We ran GGA-PBEsol on the (010) surface of orthorhombic Ti2N2O (space group #36) (6.0 Å film) and found that its conduction band minimum below the vacuum level is 2.65 eV.

When the (001) surface of Pt4Sn (space group Imma) (7.3 Å film) is calculated with HSE, the density of states within about 0.2 eV of the Fermi energy is 0.726 states/eV per atom.

When a film, in (11-20) orientation, of ZnAgPdBa (about 9 Å thick, with Cu for the outermost Ag) is calculated with mBEEF, the density of states within about 0.2 eV of the Fermi energy is 0.356 states/eV per atom.

When K substituting for Ba (site 2 of 2) in Ba3ZrFe2O9 (space group P-3m1) (1 in 9) is calculated with r2SCAN+rVV10, the total spin magnetic moment of the cell is 23 Bohr magnetons.

We ran GGA-PBEsol on the (001) surface of orthorhombic InNbTi2 (space group #63) (7.1 Å film) and found that its density of states within about 0.2 eV of the Fermi energy is 1.457 states/eV per atom.

When the (100) surface of tetragonal Ni8Ti (space group #139) (11.1 Å film) is calculated with CHGNet 0.3.0 (machine-learned potential), the E_surf is 1.77 J m⁻².

We ran GGA-PBEsol on the (110) surface of MgSO4 (space group I41/amd) (7.0 Å film) and found that its conduction band minimum below the vacuum level is 2.80 eV.

We ran HSE on the (100) surface of NaAlI4 (space group I-4) (17.8 Å film) and found that its IP is 7.21 eV.